First-principles data

Formula	System	Method	Remark	Result
sapphire (Al<sub>2</sub>O<sub>3</sub>)	oxygen interstitial paired with substitutional germanium on the aluminum site, charge 0, spin 1/2, about C1 symmetry, nucleus: O with 1 Ge at 1.84 Å, 1 O at 1.85 Å and 2 Al at 1.90 to 2.02 Å, part of the defect, 1.85 Å from the atom with the most spin	DD-PBE0 on HSE06 geometries	this charge is never the stable one	Fermi contact hyperfine coupling a<sub>iso</sub> of ¹⁷O -74.1 MHz; ¹⁷O anisotropic hfi parameter (A∥ − a)/2 -77.9 MHz; ¹⁷O quadrupolar coupling constant C<sub>Q</sub> 5.12 MHz; integrated spin magnetization in the atom's Voronoi volume 0.431 electrons
m-HfO<sub>2</sub>	lithium at an interstitial site paired with substitutional titanium on the hafnium site, charge 0, spin 1/2, about C1 symmetry, nucleus: O with 2 Hf at 2.04 to 2.12 Å, 1 Li at 2.10 Å and 1 Ti at 2.12 Å, 2.12 Å from the atom with the most spin	HSE06	-	Fermi contact hyperfine coupling a<sub>iso</sub> of ¹⁷O 2.28 MHz; ¹⁷O anisotropic hfi parameter (A∥ − a)/2 -2.55 MHz; ¹⁷O quadrupolar coupling constant C<sub>Q</sub> -1.38 MHz; asymmetry of the EFG tensor 0.36; integrated spin magnetization in the atom's Voronoi volume 0.017 electrons; atomic p spin population ρ<sub>p</sub> (PAW sphere) 0.004 electrons